Task: estimate the r2SCAN meta-GGA result for CaYTe2 [P4/nmm].
Answer: V/N 30.6 Å3/atom

Task: estimate the r2SCAN meta-GGA result for Sr2MgTeO6 [C2/m].
Answer: conduction-band density of states effective mass 0.45 m₀, hole density-of-states effective mass 5.58 m₀, smallest vertical gap to the next band up among states near the conduction band edge 1.66 eV, m*e along the lightest axis 0.43 m₀, largest principal value of the conduction-band effective mass tensor 0.48 m₀ and energy separation between the CBM and the opposite-spin conduction band edge 0.00 eV

Task: estimate the phonons alone in r2SCAN, at 300 K result for BaAg4Cd intermetallic [P-6m2] (spin-orbit: if heavy).
Answer: ρph(300 K) 14.03 μΩ-cm and electron λ_mfp (300 K, r2SCAN, any SOC correction applied) 11.0 nm

Q: What does an independent-particle absorption spectrum (r2SCAN+rVV10, shifted to HSE06's gap) give for magnesium vanadium sulfide (MgV2S4) [Pnnm]?
A: The theoretical maximum solar cell efficiency for a film 30 nm thick is 23.0 %, the theoretical absorption onset offset E_onset − Eg is 0.04 eV, the 589 nm birefringence is 1.186 and the n at 589 nm is 3.12.

Task: estimate the Boltzmann equation in r2SCAN+rVV10 result for chalcopyrite zinc tin nitride.
Answer: ratio of coherence conductivity κc to total lattice thermal conductivity κL at 300 K (BTE with the r2SCAN functional) 0.70 %, ratio of maximum to minimum directional lattice thermal conductivity at 300 K from the Boltzmann transport equation with the r2SCAN functional 1.11, lattice thermal conductivity along the least conductive direction at 300 K (BTE, r2SCAN) 49.24 W/mK, mean phonon Γ/ω at 300 K (r2SCAN BTE) 0.38 % and direction-averaged lattice thermal conductivity κL at 300 K from dispersion-corrected r2SCAN 51.1 W/mK

Task: estimate the r2SCAN meta-GGA result for CuAuAl4 intermetallic [P4/mmm].
Answer: V/N 16.9 Å3/atom

Q: What does DFT (PBEsol) give for Mg3SiN [Pm-3m]?
A: The V/N is 15.0 Å3/atom.

Q: What does r2SCAN+rVV10 give for δ-molybdenum mononitride [P63mc]?
A: The theoretical density is 9.15 g/cm^3, the formation energy ΔEcp relative to the most competing phases is 22 meV per atom, the E_coh is 5.99 eV/atom and the N(EF) is 0.33 per eV per atom.
In experiments on MoN (hexagonal), the density is 9.2 g/cm³ (298 K).